Calculated properties

crystal; symmetry; case; functional; calculated band-gap energy [eV]
LaₓSc₁₋ₓVO₄ (x = 0.75); I4₁/amd; random mixed crystal; HSE06 hybrid DFT; 4.37
GdV0.75Cr0.25O3; Pnma; random alloy; HSE06 hybrid DFT; 2.43
NiₓCa₁₋ₓNb₂O₆ (x = 0.917); Pbcn; random mixed crystal; HSE06 hybrid DFT; 4.19
CrNbTe₄; P2/m; -; r2SCAN+rVV10; 0.00
InAs0.244Sb0.756; F-43m; random alloy; HSE06 hybrid DFT; 0.26
Ba₃V₀.₇Nb₁.₃O₈; R3̄m; random mixed crystal; HSE06 hybrid DFT; 5.56
RuIrO₄; I4₁md; -; r2SCAN meta-GGA; 0.00
CuBS1.781Se0.219; I-42d; random alloy; HSE06 hybrid DFT; 2.66